Relaxed structures from a DFT study of an extra Cl atom in amorphous Ti42Si8N50

They can include metastable forms, forms that only their symmetry keeps from distorting, and reference structures, such as a clean host or a free molecule. Many lattices were held, and may come from another functional. Learned potentials proposed many of the starting structures, and made any amorphous part.

A cell of the glass with one added Cl atom (1 Cl, 60 N, 10 Si and 50 Ti atoms), relaxed in r2SCAN:
121
Lattice="10.8807 0.1885 0.086 0.1852 11.195 0.2842 0.0834 0.2838 10.9166" pbc="T T T"
N 8.427 1.392 0.126
N 1.339 0.75 0.16
Ti 6.847 4.496 0.205
N 9.308 7.02 0.298
Si 5.893 9.276 0.416
Ti 0.873 9.774 0.498
Ti 1.246 2.742 0.641
N 6.087 10.965 0.827
N 5.887 2.927 0.99
Ti 3.103 8.394 0.993
N 0.676 5.085 1.176
N 3.293 6.35 1.224
Ti 9.343 2.814 1.318
Si 5.002 6.595 1.307
N 8.323 4.509 1.573
Ti 8.78 8.393 1.6
N 5.275 8.251 1.708
N 3.051 3.332 1.839
N 10.053 10.315 1.756
N 3.828 0.502 1.878
Ti 8.431 11.336 1.975
N 2.02 9.476 2.246
N 0.147 2.898 2.336
N 5.28 5.608 2.614
N 7.46 9.638 2.625
Ti 6.872 2.994 2.663
N 8.503 1.834 2.85
Si 0.382 4.559 2.821
Ti 3.26 4.967 2.762
Cl 10.943 7.534 2.761
Ti 5.846 10.958 2.922
Ti 3.962 2.03 3.031
Si 8.355 5.356 3.095
N 8.058 7.046 3.051
Ti 0.243 9.715 3.26
Ti 6.354 8.146 3.44
Ti 3.158 10.485 3.435
N 0.314 0.361 3.724
N 5.731 1.546 3.752
Ti 10.148 2.206 3.949
N 9.825 4.986 3.996
N 1.638 5.122 3.953
N 7.167 4.505 4.056
Si 5.619 5.312 4.238
N 4.856 9.681 4.197
Si 8.295 9.81 4.225
N 3.022 0.998 4.449
Ti 7.608 1.045 4.498
N 4.331 4.119 4.512
Ti 9.351 7.481 4.77
Si 1.409 1.006 4.875
Ti 1.262 7.105 4.857
N 5.696 6.798 5.115
N 0.925 2.647 5.177
N 0.226 8.857 5.151
Ti 5.626 2.805 5.563
Ti 4.924 11.401 5.647
N 9.096 1.798 5.699
Ti 2.829 3.392 5.666
Ti 10.173 10.88 5.667
Ti 8.435 4.386 5.811
Ti 0.425 4.587 5.78
Ti 4.476 8.527 5.766
N 2.744 7.531 5.905
N 6.483 0.976 6.187
N 8.236 6.369 6.212
N 0.969 0.192 6.343
N 10.923 6.681 6.385
Ti 1.907 9.371 6.398
N 6.715 4.02 6.514
Si 6.651 6.974 6.598
Ti 7.367 10.118 6.607
N 4.072 2.159 6.762
Ti 10.606 2.248 6.849
N 6.148 8.621 6.9
Ti 10.217 8.547 7.1
N 2.152 4.484 7.168
N 3.687 9.865 7.186
Ti 2.82 0.569 7.297
Ti 8.162 1.033 7.447
N 10.031 4.082 7.404
N 9.296 10.372 7.412
Ti 1.803 6.639 7.705
Ti 9.563 5.982 7.919
Ti 5.548 1.316 8.011
N 6.219 6.383 8.145
N 1.04 8.64 8.059
Ti 6.664 4.339 8.365
Ti 5.282 9.777 8.37
N 9.905 1.456 8.508
Ti 3.526 3.313 8.451
Ti 11.112 10.825 8.493
N 8.984 7.917 8.566
N 6.966 10.838 8.637
N 7.152 2.356 8.713
Ti 0.838 4.078 8.796
N 3.361 6.937 8.995
N 0.407 5.947 9.246
Si 4.913 6.246 9.247
Ti 2.714 9.092 9.217
Ti 8.964 3.099 9.269
Ti 8.56 9.76 9.264
Si 1.844 0.529 9.435
N 4.928 4.503 9.359
N 8.281 5.116 9.546
N 4.582 1.937 9.799
Ti 10.81 8.096 9.838
Ti 7.8 7.167 9.931
N 2.38 3.967 10.083
N 10.216 10.127 10.186
N 4.518 9.556 10.337
Ti 10.31 1.101 10.42
N 10.565 3.422 10.49
Ti 6.545 1.797 10.606
Ti 1.956 6.161 10.733
Ti 3.895 0.365 10.839
N 5.877 6.515 10.756
N 1.592 8.22 10.831
N 7.462 8.954 10.789
Ti 9.999 5.489 10.869
Ti 4.171 3.482 10.979

A cell of the glass after its guest was taken out (60 N, 10 Si and 50 Ti atoms), relaxed in r2SCAN:
120
Lattice="10.8807 0.1885 0.086 0.1852 11.195 0.2842 0.0834 0.2838 10.9166" pbc="T T T"
N 8.419 1.444 0.142
N 1.217 0.722 0.196
Ti 6.851 4.489 0.181
N 9.325 7.064 0.318
Si 5.89 9.259 0.408
Ti 0.878 9.709 0.534
Ti 1.228 2.683 0.658
N 6.084 10.956 0.809
N 5.887 2.937 0.99
Ti 3.092 8.354 1.015
N 0.635 5.262 1.205
N 3.314 6.319 1.211
Ti 9.345 2.854 1.326
Si 5.018 6.584 1.31
N 8.323 4.544 1.559
Ti 8.792 8.424 1.621
N 5.28 8.242 1.709
N 10.035 10.352 1.707
N 3.039 3.316 1.849
N 3.783 0.43 1.86
Ti 8.42 11.366 1.992
N 1.921 9.274 2.341
N 0.124 3.003 2.359
N 5.286 5.612 2.631
N 7.451 9.655 2.625
Ti 6.867 3.021 2.674
Si 0.365 4.692 2.809
Ti 3.278 4.957 2.765
N 8.503 1.868 2.862
Ti 5.825 10.945 2.912
Ti 3.938 1.982 3.007
N 8.102 7.104 3.031
Si 8.362 5.416 3.06
Ti 11.055 9.848 3.32
Ti 3.127 10.424 3.435
Ti 6.344 8.171 3.452
N 0.327 0.328 3.712
N 5.716 1.542 3.734
Ti 10.174 2.18 3.938
N 1.641 5.226 3.908
N 7.203 4.561 4.046
N 9.85 5.201 3.968
N 4.844 9.667 4.195
Si 8.315 9.82 4.211
Si 5.632 5.319 4.256
N 3.02 0.935 4.418
Ti 7.609 1.05 4.495
N 4.333 4.13 4.53
Ti 9.38 7.446 4.713
Ti 1.28 7.107 4.814
Si 1.417 0.99 4.869
N 5.704 6.809 5.128
N 0.225 8.829 5.118
N 0.954 2.644 5.164
Ti 5.618 2.802 5.565
N 9.132 1.739 5.691
Ti 2.832 3.4 5.705
Ti 10.199 10.849 5.678
Ti 4.905 11.401 5.656
Ti 8.448 4.47 5.787
Ti 0.407 4.581 5.774
Ti 4.477 8.527 5.776
N 2.737 7.545 5.906
N 6.489 0.983 6.178
N 8.253 6.415 6.233
N 0.977 0.192 6.348
N 10.953 6.671 6.371
Ti 1.905 9.361 6.394
N 6.727 4.03 6.49
Si 6.658 6.987 6.61
Ti 7.361 10.124 6.591
N 4.061 2.134 6.759
Ti 10.622 2.237 6.856
N 6.148 8.629 6.91
Ti 10.224 8.523 7.085
N 2.166 4.498 7.183
N 3.685 9.875 7.19
Ti 2.808 0.558 7.347
Ti 8.181 1.027 7.441
N 10.039 4.072 7.407
N 9.29 10.354 7.403
Ti 1.812 6.625 7.684
Ti 9.572 5.972 7.946
Ti 5.562 1.322 8
N 1.036 8.627 8.051
N 6.24 6.388 8.155
Ti 6.678 4.331 8.345
Ti 5.29 9.774 8.38
N 9.926 1.439 8.545
Ti 3.536 3.304 8.468
Ti 11.113 10.811 8.483
N 9 7.907 8.567
N 6.961 10.84 8.628
N 7.171 2.352 8.705
Ti 0.841 4.073 8.828
N 3.376 6.949 8.969
N 0.411 5.945 9.246
Si 4.92 6.245 9.241
Ti 2.719 9.068 9.216
Ti 8.549 9.744 9.243
Ti 8.986 3.075 9.296
N 4.93 4.503 9.348
Si 1.822 0.489 9.493
N 8.289 5.111 9.549
N 4.593 1.942 9.785
Ti 10.802 8.093 9.838
Ti 7.794 7.172 9.921
N 2.371 3.94 10.104
N 10.217 10.097 10.175
N 4.518 9.535 10.333
Ti 10.226 0.947 10.479
N 10.572 3.478 10.516
Ti 6.547 1.806 10.594
N 7.441 8.947 10.748
Ti 3.952 0.351 10.812
Ti 1.941 6.172 10.76
N 5.884 6.505 10.755
N 1.612 8.198 10.809
Ti 9.977 5.53 10.88
Ti 4.165 3.478 10.986

A cell of the glass with one added Cl atom (1 Cl, 60 N, 10 Si and 50 Ti atoms), relaxed in r2SCAN:
121
Lattice="11.0318 0.0463 0.2321 0.0464 11.0283 -0.0141 0.2326 -0.0146 11.0968" pbc="T T T"
N 0.052 1.025 0.085
Ti 2.057 1.384 0.332
N 4.025 4.381 0.416
N 0.802 9.112 0.415
N 4.418 1.488 0.534
Ti 2.814 9.531 0.544
Ti 5.82 5.404 0.692
Ti 6.671 1.5 1.024
N 2.052 6.504 1.245
N 8.565 2.124 1.366
Si 8.639 5.995 1.403
N 9.386 7.643 1.46
Ti 10.592 2.666 1.556
N 1.566 2.917 1.615
Ti 2.561 4.502 1.623
Si 5.828 8.453 1.565
Ti 0.286 10.718 1.769
N 2.326 0.08 1.939
N 5.407 6.762 1.927
N 4.184 9.044 1.859
N 9.263 10.395 1.908
Ti 0.705 7.902 1.972
Ti 3.553 7.181 2.346
Ti 4.272 0.568 2.449
Si 8.748 8.882 2.504
Cl 6.115 4.075 2.717
N 6.295 0.905 2.83
N 7.001 8.819 2.864
Ti 8.783 0.99 3.075
Ti 1.773 1.708 3.135
Si 9.632 4.928 3.167
N 0.633 9.369 3.246
N 10.762 1.376 3.387
N 3.202 4.98 3.369
Ti 2.721 9.413 3.506
N 3.766 1.995 3.67
N 4.401 10.329 4.035
N 9.075 8.198 4.146
N 3.253 7.522 4.212
Ti 5.615 2.386 4.305
Si 8.27 3.433 4.338
Ti 4.861 5.61 4.333
Si 7.339 7.907 4.332
Ti 6.308 10.606 4.335
Si 10.298 6.825 4.39
Ti 0.665 10.861 4.537
Ti 1.914 5.894 4.626
N 8.211 0.162 4.674
N 6.549 6.476 4.759
Ti 2.981 3.344 5.013
N 0.941 4.169 5.033
N 1.739 1.557 5.309
Ti 3.529 0.488 5.417
N 2.099 9.775 5.518
N 5.03 3.95 5.577
N 6.92 9.015 5.609
Ti 10.926 2.585 5.656
N 5.727 0.922 5.766
Ti 8.89 9.872 5.907
N 8.938 3.317 5.957
Ti 7.719 1.513 6.136
N 10.432 0.092 6.184
Ti 3.072 8.118 6.155
Ti 7.014 4.592 6.267
N 2.231 6.309 6.507
Ti 6.178 7.308 6.585
Si 9.826 6.8 6.72
Ti 4.002 5.243 6.886
N 8.156 6.373 6.917
Ti 1.109 4.507 6.98
Ti 0.708 9.69 6.981
Ti 4.907 2.423 7.075
N 10.029 8.517 7.076
N 2.925 3.55 7.186
N 4.669 8.494 7.289
Ti 6.296 10.01 7.303
Ti 1.905 1.752 7.426
N 3.607 0.726 7.462
N 8.124 10.878 7.546
N 6.955 2.756 7.646
N 11.055 2.742 7.666
N 5.808 5.671 7.697
N 10.81 5.89 7.823
Ti 9.067 3.27 7.919
Ti 9.915 0.649 8.052
N 2 8.675 8.072
N 0.858 0.2 8.167
Ti 1.554 6.854 8.29
Ti 8.869 8.998 8.638
Ti 3.669 9.712 8.603
N 6.883 8.478 8.655
Ti 7.696 6.489 8.833
N 5.54 10.9 8.944
Ti 7.252 1.065 8.993
Ti 6.425 4.176 8.977
Ti 4.862 7.135 9.075
N 4.776 2.998 9.21
Ti 3.02 4.035 9.303
N 8.45 4.647 9.259
N 3.163 6.115 9.297
Ti 3.995 1.154 9.379
N 9.171 1.899 9.551
N 2.194 2.295 9.562
Ti 0.21 2.445 9.58
N 9.229 7.31 9.616
Ti 10.269 5.473 9.747
N 9.989 9.963 9.84
Ti 0.861 10.481 9.979
N 6.183 6.131 10.132
N 0.654 6.701 10.136
N 4.381 8.684 10.166
Ti 6.219 9.544 10.193
N 2.855 10.817 10.179
Si 2.047 5.918 10.724
Ti 8.674 3.374 10.83
Ti 10.418 8.188 10.844
N 7.301 0.111 10.879
Si 5.018 2.975 10.963
N 6.692 3.279 10.998
N 10.618 3.895 11.02
Ti 9.339 0.463 11.137
